Cr4SnS8 [F-43m], (001) surface, 5.0 Å film | GGA-PBEsol | density of states within about 0.2 eV of the Fermi level: 0.556 states/eV per atom | spin polarisation near the Fermi level: 82.39 % | largest spin moment on one atom: 2.605 μB
Pd-Ag compound Pd7Ag2 [P-31m], (11-20) slab, 9.6 Å film | r²SCAN (remark: doubtful) | density of states within about 0.2 eV of the Fermi level: 1.291 states/eV per atom
Co-Pt-Cu compound Co2Pt2Cu [Imm2], (010) slab, 5.4 Å film | HSE | density of states within about 0.2 eV of the Fermi level: 0.296 states/eV per atom | spin polarisation near the Fermi level: 1.11 % | largest spin moment on one atom: 2.380 μB
vanadium iridium carbide (V2IrC) [R3m], (11-20) slab, 5.6 Å film | r²SCAN | density of states within about 0.2 eV of the Fermi level: 0.920 states/eV per atom
calcium zinc germanide (CaZnGe) [P-6m2], (11-20) slab, 4.2 Å film | DFT-LDA | density of states within about 0.2 eV of the Fermi level: 0.278 states/eV per atom
TcRb2Br2I4 [C2/m] | r²SCAN+SOC | density of states within about 0.2 eV of the Fermi level: 1.174 states/eV per atom
ordered Zr0.25Ti0.75Se2 [R-3m], two-dimensional crystal, 2 layers | rVV10 | density of states within about 0.2 eV of the Fermi level: 0.182 states/eV per atom
Ca-Pd-Zn-Ga compound CaPdZnGa [R3m], (11-20) slab, 6.5 Å film | mBEEF | density of states within about 0.2 eV of the Fermi level: 0.444 states/eV per atom